{"compound": "Ta2VTe6", "space_group": "No. 12", "method": "r2SCAN+rVV10", "bulk modulus [GPa]": 31}